DFT results

Within r2SCAN, amorphous InGaZnO4 (quenching rate = 3 K/ps) with one O atom replaced by Cl (site average, EF at the conduction-band edge, referenced to ½Cl2 and ½O2) (remark: a learned potential made the glass; not checked against measurements; some of its traps are shallow in r2SCAN, and may ionise in a larger cell) is found to have an energy of formation for charge state -1 of 3.49 eV.